DFT results

Calculations on YAl2 (I41/amd) with r2SCAN meta-GGA yield a crystallographic density Dx of 3.50 g/cm3, an E_compound − E_competing phases of 126 meV/atom, an atomization energy per atom of 4.22 eV atom⁻¹ and an electronic density of states at the Fermi level N(EF) of 0.59 per eV per atom. When YAl2 (Fd-3m) is measured, the density is 3.933 g/cm³ (X-ray density).